crystal & symmetry & functional & plasma frequency [eV] & rms Fermi velocity [×10⁵ m/s] & resistivity times mean free path [×10⁻¹⁶ Ω m²] & lowest plasma frequency [eV] & highest plasma frequency [eV] & resistivity times mean free path along best axis [×10⁻¹⁶ Ω m²] \\
\hline
monoclinic Al$_{3}$Ru$_{2}$La$_{2}$ & C2/m & r²SCAN & 3.01 & 3.62 & 22.0 & 2.37 & 3.69 & 16.6 \\